compound & space group & system & method & remark & result \\
\hline
alpha-quartz SiO2 & P3221 & Ga on Si's site next to Zr on Si's site, net spin 2 μB at charge +1 and 1 μB at charge 0, in a metastable form at charge +1 & DD-r2SCAN + one-dimensional multiphonon theory with HSE06 coupling & the same atoms are lower as another defect; from an extrapolated curve; near or past the s-wave limit, so it only shows fast capture; such values missed their lab check badly, and real capture can be far faster & direct multiphonon-emission cross section for valence-band hole capture at 300 K, q = 0 1.7e-14 cm² \\
baddeleyite-type HfO2 & - & Ta_Hf–N_O complex, O site with Hf coordination number 4 and average bond distance 2.20 Å, supercell moment 0 μB for charge 0, 1 μB for charge -1 & HISS & the host also self-traps holes; such values missed their lab check & vertical emission energy for radiative hole capture at charge state -1 4.65 eV; E_opt (vertical), hole photoionization to the valence band from charge 0 6.52 eV \\